Simulation summary

crystal & symmetry & functional & remark & result \\
\hline
Na5HF4 & R-3m & DFT-r2SCAN & - & volume 12.4 Å^3/atom \\
Sr2AgGa4Sn3 & P-4m2 & DFT-r2SCAN & - & 450 nm reflectance 57 %; 550 nm reflectance 57 %; 633 nm reflectance 60 %; 650 nm reflectance 61 % \\
SnPd5Ca & P4/mmm & DFT-r2SCAN & - & calculated bandgap energy 0.00 eV \\
SnInPd6 & P4/mmm & DFT-r2SCAN & metallic, and in good metals electrons carry most of the heat & ratio of bulk modulus to shear modulus 3.68; longitudinal speed of sound 4.44 km s⁻¹; transverse wave speed cT 1.98 km s⁻¹; average elastic wave velocity vm 2.24 km s⁻¹; Debye temp. 264 K; κph,min 0.74 W m⁻¹ K⁻¹ \\
SrTcO3 & Pm-3m & DFT-r2SCAN & - & net magnetic moment μ 0.00 μ_B/atom \\
ordered Cs0.5Li0.5PuSe2 & Cmcm & DFT-HSE06 & - & calculated bandgap energy 1.81 eV \\
ScCuLa2S5 & Cmc2_1 & r2SCAN shifted to the HSE06 gap & - & a-axis refractive index at 589 nm 2.77; refractive index at 589 nm for light polarized along b 3.04; refractive index at 589 nm for light polarized along c 2.85 \\
Ca3RhPd & Fmmm & DFT-r2SCAN & - & 450 nm reflectance 47 %; 550 nm reflectance 47 %; 633 nm reflectance 46 %; 650 nm reflectance 46 % \\
GaPd2Mg3 & Fd-3m & DFT-r2SCAN & - & absorption cross section per unit volume of a small sphere in water from 400 to 700 nm 17 μm²/μm³; absorption cross section per unit volume of a small sphere in water from 700 to 1350 nm 5.4 μm²/μm³ \\
MnW2TaB4 & Pmm2 & DFT-r2SCAN & - & volume 10.2 Å^3/atom \\
GaHPo & Cm & r2SCAN+rVV10 shifted to the HSE06 gap & - & static refractive index n(0) 2.88; electronic dielectric constant 8.28; index of refraction n for 589 nm light 3.30; optical anisotropy Δn in the long-wavelength limit 0.402; Δn(589 nm) 0.529; optical absorption edge at 1 μm⁻¹ (direct transitions only) 1.72 eV \\
NpAgCl6 & R-3 & r2SCAN+rVV10 shifted to the HSE06 gap & - & static refractive index n(0) 2.27; electronic dielectric constant 5.17; index of refraction n for 589 nm light 2.29; optical anisotropy Δn in the long-wavelength limit 0.029; Δn(589 nm) 0.272; optical absorption edge at 1 μm⁻¹ (direct transitions only) 1.66 eV \\
In2PtK2O6 & C2/m & DFT-r2SCAN & - & ΔE_hull 0.0 meV atom⁻¹; cohesive energy per atom 4.21 eV atom⁻¹; ρ_calc 5.98 g/cm^3; energy of formation including the spin-orbit interaction -1.565 eV atom⁻¹ \\
BiRuO4 & C2/c & DFT-r2SCAN & - & elastic stiffness C44 111 GPa; elastic stiffness C55 74.9 GPa; elastic stiffness C66 49.8 GPa; elastic stiffness C15 -26.0 GPa; elastic stiffness C25 -7.2 GPa; elastic stiffness C35 -58.9 GPa \\
Ga5Ag7 & C2/m & DFT-r2SCAN & - & DOS at the Fermi level 0.27 per eV per atom \\
Zn3Cu4Ir & Immm & DFT-r2SCAN & - & number of electrons in occupied 5d states per Ir atom 8.6; mean energy of the filled iridium 5d states measured from the Fermi level -2.62 eV; number of electrons in occupied 3d states per Cu atom 9.8; mean energy of the filled copper 3d states measured from the Fermi level -3.11 eV; number of electrons in occupied 3d states per Zn atom 10; mean energy of the filled zinc 3d states measured from the Fermi level -7.54 eV \\
In2Mg2SrBa2 & R-3m & DFT-r2SCAN & - & Vzz(Ba) 3.52 ×10²¹ V/m²; quadrupole asymmetry parameter for barium 0.00; abs(CQ) for Ba 20.1 MHz; highest Ba NQR frequency 10.0 MHz; Vzz(Sr) 1.36 ×10²¹ V/m²; quadrupole asymmetry parameter for strontium 0.00 \\
C14 Laves phase TiFe2 & P63/mmc & DFT-r2SCAN & - & nearest-neighbour Fe–Fe distance 2.39 Å; closest Ti–Fe contact distance 2.80 Å \\
NiZnHgF6 & P-31c & r2SCAN+U & - & ΔE_hull 22 meV atom⁻¹; ρ_calc 6.21 g/cm^3; energy of formation including the spin-orbit interaction -2.150 eV atom⁻¹ \\
Zn4PdSc5 & P4/mmm & DFT-r2SCAN & - & average Bader charge of Sc 1.48 e; average Bader charge of Pd -1.75 e; average Bader charge of Zn -1.41 e \\
SnSc6Sb2Se3 & C2/m & DFT-r2SCAN & - & interband ε2 at 3 eV 9.8; interband ε2 at 5 eV 7.5 \\
TiBa4P4 & P-43n & r2SCAN+rVV10 & - & modulus of elasticity in shear 19.9 GPa; Young's modulus of elasticity 52.1 GPa; negative ratio of transverse to axial strain 0.31; ρ_calc 4.19 g/cm^3; B 45.3 GPa; A^U 0.30 \\
Cr4InGeC2 & P-6m2 & DFT-r2SCAN & - & ΔHf -0.02 eV atom⁻¹ \\
C12H14N2NiO4 & C2/c & DFT-HSE06 & - & calculated minimum direct band gap 3.93 eV \\
HfK4S4 & P-1 & r2SCAN+rVV10 & - & closest Hf–S contact distance 2.37 Å; closest K–S contact distance 3.05 Å \\
Sr2CaSbN & P4/mmm & r2SCAN+rVV10 & - & energy spacing of the two uppermost valence bands 0.00 eV \\
InPd2Sr & P6_3/mmc & DFT-r2SCAN & - & closest Pd–In contact distance 2.72 Å; closest Sr–Pd contact distance 3.11 Å \\
Ga10ZnLa2 & I4/mmm & DFT-r2SCAN & - & average Bader charge of La 1.49 e; average Bader charge of Zn -0.14 e; average Bader charge of Ga -0.28 e \\
AuPtLa4 & P2_1/m & DFT-r2SCAN & - & incompressibility 39 GPa \\
PbHgPd4Li2 & R-3m & DFT-r2SCAN & - & ΔHf -0.40 eV atom⁻¹ \\
PdUGe & Pnma & DFT-r2SCAN & - & DOS at the Fermi level 0.63 per eV per atom \\
CuFeGe4 & I4/mcm & DFT-r2SCAN & - & number of electrons in occupied 3d states per Fe atom 7.0; mean energy of the filled iron 3d states measured from the Fermi level -2.05 eV; number of electrons in occupied 3d states per Cu atom 9.7; mean energy of the filled copper 3d states measured from the Fermi level -3.57 eV; number of electrons in occupied 4s states per Ge atom 1.5; mean energy of the filled germanium 4s states measured from the Fermi level -8.45 eV \\